When tetragonal Sc$_{5}$PSe$_{4}$ (I4/m) is calculated with r2SCAN+rVV10, the atomic volume is 19.9 Å³ per atom.

When La3ScO6 (R-3) is calculated with DFT (r2SCAN), the ε$_{STH}$ − ε$_{VBM}$ is 1.58 eV and the energy gain upon hole self-trapping is 0.50 eV.

We ran DFT (r2SCAN) on the (001) face of Heusler Co$_{2}$MnGa and found that its r2SCAN-calculated energy of nondissociative adsorption of H$_{2}$O is -0.54 eV.

We ran DFT (r2SCAN) on the (010) surface of Mn3Pd7 (C2/m) and found that its surface energy σ is 1.70 J m-2.